ordered PtGe0.5Si0.5 [Pmn21, no. 31], (100)-oriented surface, film 3.6 angstroms in thickness by r2SCAN → DOS near EF (about ±0.2 eV) 0.533 states/eV per atom
MoP [P63/mmc], (10-10) surface, 11.0 Å film by PBE → DOS near EF (about ±0.2 eV) 0.486 states/eV per atom
CoAl3 [R-3m, no. 166], (11-20)-oriented surface, film 7.0 angstroms in thickness by LDA → DOS near EF (about ±0.2 eV) 0.750 states/eV per atom, spin polarization near the Fermi level -35.68 %, maximum site-projected spin moment 0.988 μB
Nb3Cl8 [P-3m1], sheet, 1 layer by PBE+D3(BJ) → DOS near EF (about ±0.2 eV) 0.480 states/eV per atom
AuCuSn8 [C222, no. 21], (010)-oriented surface, film 5.9 angstroms in thickness by PBE (remark: doubtful) → DOS near EF (about ±0.2 eV) 0.442 states/eV per atom
rock-salt ScN [Fm-3m, no. 225], (110)-oriented surface, film 7.9 angstroms in thickness by PBEsol → DOS near EF (about ±0.2 eV) 0.134 states/eV per atom
orthorhombic PtSi [Pnma, no. 62] by PBE → DOS near EF (about ±0.2 eV) 0.235 states/eV per atom
rock-salt HfC, (001)-oriented surface, film 13.8 angstroms in thickness by PBE → DOS near EF (about ±0.2 eV) 0.144 states/eV per atom
Ni2Cu3 [Immm, no. 71], (001)-oriented surface, film 19.0 angstroms in thickness by PBE → DOS near EF (about ±0.2 eV) 1.026 states/eV per atom, maximum site-projected spin moment 0.387 μB
TiN [P63/mmc, no. 194], (10-10)-oriented surface, film 7.6 angstroms in thickness by r2SCAN → DOS near EF (about ±0.2 eV) 0.349 states/eV per atom
Nb2CN [P3m1, no. 156] by r2SCAN → DOS near EF (about ±0.2 eV) 0.647 states/eV per atom, ⟨vF⟩ 3.851 10⁵ m/s
hcp Tc [P63/mmc, no. 194], (10-10)-oriented surface, film 7.1 angstroms in thickness by r2SCAN → DOS near EF (about ±0.2 eV) 1.065 states/eV per atom
Mg2Zn, (001) film, about 14 Å thick, with Cd for the outermost Mg by PBEsol (remark: doubtful) → DOS near EF (about ±0.2 eV) 0.341 states/eV per atom
TaWS4 [Pmma, no. 51], sheet, layer count 1 by optB88-vdW → DOS near EF (about ±0.2 eV) 0.409 states/eV per atom
CrMnAlSb [P21], (001) surface, 9.9 Å film by PBE → DOS near EF (about ±0.2 eV) 0.780 states/eV per atom, spin polarization near the Fermi level -9.76 %, maximum site-projected spin moment 3.280 μB
CoFe, (11-20) film, ca. 9 Å thick, outermost iron exchanged for titanium by r2SCAN+rVV10 (remark: doubtful: the cells may differ in a second way, such as a distortion that only some of them made, so their differences needn't come from the stated change) → DOS near EF (about ±0.2 eV) 0.744 states/eV per atom, spin polarization near the Fermi level -47.68 %, maximum site-projected spin moment 2.951 μB
Hf2RuNi [Fm-3m, no. 225], (110)-oriented surface, film 6.8 angstroms in thickness by rVV10 → DOS near EF (about ±0.2 eV) 0.842 states/eV per atom
TbLaTe6 [Amm2] by r2SCAN (remark: not the ground state) → DOS near EF (about ±0.2 eV) 0.234 states/eV per atom, spin polarization near the Fermi level -12.06 %, maximum site-projected spin moment 5.965 μB
BiAs, (100) film, ca. 11 Å thick, outermost arsenic exchanged for phosphorus by PBEsol → DOS near EF (about ±0.2 eV) 0.182 states/eV per atom
HfNbS4 [P2/m, no. 10], sheet, layer count 4 by PBE+D3(BJ) (remark: doubtful) → DOS near EF (about ±0.2 eV) 0.406 states/eV per atom
Ni3P2Cl2 [C2/m, no. 12], (010)-oriented surface, film 6.3 angstroms in thickness by PBE → DOS near EF (about ±0.2 eV) 0.454 states/eV per atom
ordered LaNiGa1.5Al0.5 [Cmmm, no. 65], (100)-oriented surface, film 4.2 angstroms in thickness by r2SCAN → DOS near EF (about ±0.2 eV) 0.975 states/eV per atom
Zr3Si2, (100) film, about 11 Å thick, with C for the outermost Si by PBE → DOS near EF (about ±0.2 eV) 0.745 states/eV per atom
VSe2 [P-3m1, no. 164] by PBE+D3(BJ) (remark: not the ground state) → DOS near EF (about ±0.2 eV) 0.662 states/eV per atom, ⟨vF⟩ 3.294 10⁵ m/s, spin polarization near the Fermi level -0.73 %, maximum site-projected spin moment 0.445 μB
Ru, (0001) film, about 13 Å thick by PBEsol → DOS near EF (about ±0.2 eV) 0.974 states/eV per atom
gamma-TiCu, (101)-oriented surface, film 11.1 angstroms in thickness by r2SCAN → DOS near EF (about ±0.2 eV) 0.792 states/eV per atom
half-Heusler TiFeSb, (110)-oriented surface, film 6.2 angstroms in thickness by BLYP → DOS near EF (about ±0.2 eV) 0.808 states/eV per atom, spin polarization near the Fermi level -45.81 %, maximum site-projected spin moment 1.714 μB
Ti2CN [Pmmn, no. 59], (001)-oriented surface, film 18.1 angstroms in thickness by PBEsol → DOS near EF (about ±0.2 eV) 0.328 states/eV per atom
TiNbO4 [Cmmm], (100) surface, 9.9 Å film by r2SCAN → DOS near EF (about ±0.2 eV) 0.374 states/eV per atom
NiAl3 [C2/m, no. 12], (010)-oriented surface, film 6.9 angstroms in thickness by rev-vdW-DF2 → DOS near EF (about ±0.2 eV) 0.479 states/eV per atom
TiNbGe4 [Amm2, no. 38], (010)-oriented surface, film 7.4 angstroms in thickness by PBE → DOS near EF (about ±0.2 eV) 0.515 states/eV per atom
Fe2Co5, (100) film, ~8 Å thick ({310} of the parent cubic lattice), outermost Fe replaced by Mn by RPBE → DOS near EF (about ±0.2 eV) 1.098 states/eV per atom, spin polarization near the Fermi level -68.30 %, maximum site-projected spin moment 3.895 μB